Calculated properties

Calculations on the band of the bend of OH bonded to Si (mixed with the motion of the slab's own bonds; one mode per cell) at the reacting site before the step O-HfCl3* + H2 → O-HfHCl2* + HCl (earlier: HfCl4 binds at O-H and loses Cl as HCl) on α-cristobalite SiO2(101) surface with 4.9 single silanol groups per nm² (computational cell 1.6 nm² in area) with r2SCAN+rVV10 (remark: not checked against measurements; less sure, as it couples to atoms that were held) yield an out-of-plane IR intensity per cell of 37 km/mol.